Calculated properties

LiNbO3-type ZnGeO3, silver on the zinc site (AgZn), on 1 of 14 sublattice sites by r2SCAN+D3(BJ)-ATM => total magnetization of the cell 1 μ_B, highest spin moment of any atom 0.439 μ_B
K3Ag3Os3I2Cl16 [P1, No. 1], closely spaced dopants by r2SCAN => total magnetization of the cell 6 μ_B, highest spin moment of any atom 1.278 μ_B
AgCuF6 [P312, No. 149], neutral oxygen interstitial (O_i), periodic cell with 24 atoms by N12 => total magnetization of the cell 0.002 μ_B, highest spin moment of any atom 0.032 μ_B
wurtzite ZnS [P63mc, No. 186], vanadium on the zinc site, on 1 of 24 sublattice sites by LDA => total magnetization of the cell 3 μ_B, highest spin moment of any atom 2.655 μ_B
LaZn3N3 [P63/mmc], neutral N vacancy (3-fold site), 42-atom cell by PBEsol (remark: doubtful: the cell isn't fully relaxed) => total magnetization of the cell 0.124 μ_B, highest spin moment of any atom 0.008 μ_B
graphite (C) [P63/mmc], Al substituting for C (site 1 of 2), 1 in 48 by r2SCAN+rVV10 (remark: doubtful: the moment doesn't fit the electron count, so bands are partly filled on this k-mesh) => total magnetization of the cell 0.778 μ_B, highest spin moment of any atom 0.051 μ_B
trigonal Rb2LiCrBr6 [P-3m1], K-for-Rb substitution, substituted fraction x = 1/6 by r2SCAN => total magnetization of the cell 9 μ_B, highest spin moment of any atom 2.957 μ_B
Sc2InAlN4 [P4mm, No. 99], lead on the scandium site (PbSc) (site 2 of 2), on 1 of 8 sublattice sites by LDA (remark: doubtful) => total magnetization of the cell 0.001 μ_B, highest spin moment of any atom 0.000 μ_B
Mg2Cr3GaS8 [R-3m], neutral Mg-on-Cr antisite, 28-atom cell by SOGGA (remark: not the ground state) => total magnetization of the cell 14.01 μ_B, highest spin moment of any atom 2.854 μ_B
VIn2AlO6 [R3, No. 146], cobalt on the vanadium site (Co_V), on 1 of 4 sublattice sites by HSE06 => total magnetization of the cell 8 μ_B, highest spin moment of any atom 2.667 μ_B
PbB2ZrO6 [R-3, No. 148], gallium on the lead site (GaPb), on 1 of 7 sublattice sites by TM => total magnetization of the cell 1 μ_B, highest spin moment of any atom 0.416 μ_B
SrCa2WN4 [Pmn21, No. 31], neutral vacancy on the strontium sublattice (VSr), periodic cell with 32 atoms by PBEsol => total magnetization of the cell 2 μ_B, highest spin moment of any atom 0.235 μ_B
SnC2O4 [C2/c, No. 15], arsenic on the tin site (AsSn), on 1 of 6 sublattice sites by rVV10 => total magnetization of the cell 1 μ_B, highest spin moment of any atom 0.051 μ_B
orthorhombic SiSe2, lithium on the silicon site (LiSi), on 1 of 12 sublattice sites by BEEF-vdW => total magnetization of the cell 2.999 μ_B, highest spin moment of any atom 0.356 μ_B
In6GaPAs6 [Cm, No. 8], tin on the arsenic site (SnAs) (site 2 of 6), on 1 of 18 sublattice sites by MS-B86bl (remark: doubtful: the moment doesn't fit the electron count, so bands are partly filled on this k-mesh) => total magnetization of the cell 0.614 μ_B, highest spin moment of any atom 0.089 μ_B
In3Al3P5Sb [Pm], Ru substituting for In (next to 4 P), 1 in 6 by PBEsol (remark: doubtful) => total magnetization of the cell 0.335 μ_B, highest spin moment of any atom 0.151 μ_B
huanzalaite (MgWO4), rhenium on the tungsten site (ReW), on 1 of 4 sublattice sites by r2SCAN => total magnetization of the cell 1 μ_B
Na2AuBi [Cmcm, No. 63], tin on the bismuth site (SnBi), on 1 of 8 sublattice sites by PBEsol (remark: doubtful) => total magnetization of the cell 0.479 μ_B, highest spin moment of any atom 0.081 μ_B
ordered AlP0.25As0.75 [Pmn21, No. 31], titanium on the aluminum site (TiAl) (site 3 of 4), on 1 of 16 sublattice sites by HSE06 => total magnetization of the cell 1 μ_B, highest spin moment of any atom 0.869 μ_B
triclinic Sr2MgMoO6, hydrogen on the oxygen site (HO) (site 1 of 3), on 1 of 24 sublattice sites by r2SCAN (remark: doubtful: the moment doesn't fit the electron count, so bands are partly filled on this k-mesh) => total magnetization of the cell 0.779 μ_B, highest spin moment of any atom 0.165 μ_B
KCl, neutral vacancy on the potassium sublattice (VK), periodic cell with 32 atoms by r2SCAN => total magnetization of the cell 0.999 μ_B, highest spin moment of any atom 0.094 μ_B
In2Ga2SSe3 [P3m1, No. 156], neutral vacancy on the gallium sublattice (VGa) (site 2 of 4), periodic cell with 48 atoms by rVV10 (remark: doubtful) => total magnetization of the cell 0.100 μ_B, highest spin moment of any atom 0.008 μ_B
LaZnF5 [C2/c], neutral F vacancy (site 1 of 3), 28-atom cell by r2SCAN => total magnetization of the cell 1 μ_B, highest spin moment of any atom 0.052 μ_B
cubic SnO2 [Pa-3, No. 205], calcium on the tin site (CaSn), on 1 of 16 sublattice sites by PBEsol => total magnetization of the cell 2 μ_B, highest spin moment of any atom 0.156 μ_B
Mg2V2O7 [C2/c], neutral V vacancy, 44-atom cell by PBEsol (remark: doubtful: the cell isn't fully relaxed) => total magnetization of the cell 1 μ_B, highest spin moment of any atom 0.317 μ_B
Nb2Co2GaBi [I-42d, No. 122], neutral niobium on the gallium site (NbGa), periodic cell with 24 atoms by r2SCAN => total magnetization of the cell 2 μ_B, highest spin moment of any atom 0.495 μ_B
HfSeH2 [R-3m, No. 166], neutral vacancy on the hafnium sublattice (VHf), periodic cell with 32 atoms by r2SCAN+D3(BJ) (remark: doubtful: the moment doesn't fit the electron count, so bands are partly filled on this k-mesh) => total magnetization of the cell 0.875 μ_B, highest spin moment of any atom 0.462 μ_B
monoclinic ZrO2, indium on the zirconium site (InZr), on 1 of 16 sublattice sites by r2SCAN => total magnetization of the cell 1 μ_B, highest spin moment of any atom 0.118 μ_B
ZnFePO5 [P-1, No. 2], antimony on the phosphorus site (SbP), on 1 of 4 sublattice sites by LDA => total magnetization of the cell 0.000 μ_B, highest spin moment of any atom 3.912 μ_B
H2Cu3O2F4 [P21/c], neutral O vacancy, 44-atom cell by PBEsol (remark: not the ground state) => total magnetization of the cell 10 μ_B, highest spin moment of any atom 0.666 μ_B
Al4CO4 [Cmc21, No. 36], rhenium on the aluminum site (ReAl) (site 3 of 3), on 1 of 16 sublattice sites by r2SCAN => total magnetization of the cell 2 μ_B
tetragonal GeO2, iridium on the germanium site (IrGe), on 1 of 8 sublattice sites by PBEsol => total magnetization of the cell 1 μ_B, highest spin moment of any atom 0.484 μ_B